DFT results

Crystal & Case & Method & Remark & Core-level Hf 4f7/2 binding energy (from the vacuum level of the adsorbate-free surface, calibrated to one measured line) [eV] \\
\hline
pristine monoclinic HfO$_{2}$($\bar{1}$11) & surface Hf atom (bonded to 6 O, and to Cl of the adsorbate; 1.4 Å below the adsorbate-free surface's top heavy atom; Hf-O 2.10 to 2.19 Å, Hf-adsorbate Cl 2.67 Å) beside the adsorbed product of the step SiCl3* → SiCl2* + Cl* (earlier: Si2Cl6 dissociates at its bond to SiCl3; SiCl3 = trichlorosilyl), coverage = 0.76/nm2 & HSE06 ΔSCF on r2SCAN+rVV10 geometries & its lab check passed, but had no case like this; its calibration, in a metal, may not carry over; the product may have lower forms; less sure for a transition metal in a compound & 22.04 \\